Formula; System; Theory; Remark; Result
breaking of the H–O bond of surface-bound OH, giving H* and O*, on Ru(0001) predosed to 7.9 O per nm²; 1.02 nm² cell; harmonic transition-state theory on optB88-vdW//rev-vdW-DF2; the same calculation in rev-vdW-DF2 missed its lab check on clean surfaces' barriers; "log10 of the forward rate coefficient in s⁻¹ at 200 °C 0.1; log10 of the forward rate coefficient in s⁻¹ at 300 °C 2.3; log10 of the forward rate coefficient in s⁻¹ at 400 °C 3.9; log10 of the reverse rate constant in s⁻¹ at 300 °C, per site at unit coverages 3.4"
the reaction (CH3)3CNH2* → (CH3)3CNH* + H* on Mo(321); -; harmonic transition-state theory on optB88-vdW//rev-vdW-DF2; the same calculation in rev-vdW-DF2 missed its lab check on barriers; "log10 of the forward rate coefficient in s⁻¹ at 200 °C 7.4; log10 of the forward rate coefficient in s⁻¹ at 300 °C 8.4; log10 of the forward rate coefficient in s⁻¹ at 400 °C 9.2; log10 of the reverse rate constant in s⁻¹ at 300 °C, per site at unit coverages -3.9; log10 of the probability of reaction per surface impingement from the gas at 300 °C 0.0"